supported Ti_2 cluster on a single layer of MoS2, minimum-energy surface-parallel geometry
functional: r2SCAN+rVV10
min. d(Ti–Ti), intracluster: 2.94 angstrom
shortest adsorbate–S(surface) distance: 2.26 angstrom
Bader charge transfer from the cluster to the support (positive when the cluster loses electrons): 2.11 e
μ_spin(cluster), Hirshfeld: 1.0 Bohr magnetons
E_adh, frozen free-cluster reference (positive = bound): 4.57 eV

Gd/Ta co-substituted Pca2₁ ZrO2 (Gd on 3.12% of cation sites, Ta on 3.12% of cation sites), stress-free, one Zr30GdTaO64 SQS, homogeneous ferroelectric reversal, oxygen shifting across the cation planes via the Pbcm phase
functional: HSE06 on r2SCAN+rVV10 geometries
remark: 4f levels left out
calculated band gap (at the transition state): 5.28 eV

the Sc vacancy on Sc/Si-terminated CrB-type ScSi(001), ideal cut
functional: PBEsol + transition-state theory with r2SCAN vibrations
remark: the same calculation in r2SCAN missed its lab check on pure metals' adatoms; a lower path may exist
log10 D_defect (cm²/s) at 300 °C, ⊥ [100]: -25.7
decimal logarithm of the thickness-weighted surface mass diffusivity δD in cm³/s at 100 °C, across [100], in the stoichiometric crystal: -62.6
decimal logarithm of the thickness-weighted surface mass diffusivity δD in cm³/s at 300 °C, across [100], in the stoichiometric crystal: -43.8
decimal logarithm of the thickness-weighted surface mass diffusivity δD in cm³/s at 400 °C, across [100], in the stoichiometric crystal: -38.6

amorphous indium gallium zinc oxide with an atomic ratio of In:Ga:Zn = 1:3:6, H atom (neighbours Zn at 1.64 Å (which has 4 O), Zn at 1.69 Å (3 O); nearest O at 2.72 and 2.73 Å) at interstitial H (charge -1; as H on metal; nearest metals Zn at 1.6 Å, Zn at 1.7 Å, Zn at 2.7 Å, Zn at 3.0 Å and Zn at 3.0 Å)
functional: DFT-r2SCAN
remark: such values missed their lab check, which had only other elements; a learned potential made the glass; usually not the lowest form at this charge; the sign means little, as η is near 1
²H NMR quadrupolar coupling parameter C_Q: 0.047 MHz
asymmetry parameter η of the electric field gradient tensor: 0.92

BC adsorbed on Si-terminated tetragonal WSi2(112)
functional: rev-vdW-DF2
remark: this method missed its lab check
E_form (ref. BH3(g), CH4(g), H2(g)): 0.82 eV

ruthenium aluminide (Pm-3m), self-supporting film (orientation (110), thickness 2.32 nm), 11-atomic-layer-thick film
functional: DFT-r2SCAN
remark: magnetic here, unlike the bulk, perhaps spuriously
relaxed d_1,2 (top layer = 1): 2.093 angstrom
relaxed d_2,3 (top layer = 1): 2.100 angstrom
relaxed d_3,4 (top layer = 1): 2.110 angstrom

gas-phase dissociative electron attachment e⁻ + Cu(NMe2) → Cu + NMe2⁻
functional: ωB97M-V//ωB97X-D3(BJ)
remark: not checked against measurements
0 K thermochemical limit for the reaction: 1.40 eV

a-Si2N2O, reaction Si-O + HCl → Si-Cl + H-O of one molecule with one Si-O bond, attack at the Si of one SiO3N1 unit, 1.63 Å bond picked for low saddle-point energy, leaving O shared by 2 Si with a bridging angle of 122°
functional: r2SCAN on r2SCAN+rVV10 geometries
remark: the same calculation in r2SCAN+rVV10 missed its lab check on reaction energies; a learned potential made the glass; the attacked bond doesn't fully break
ΔrE relative to the infinitely separated molecule and glass, negative if exoergic: 0.38 eV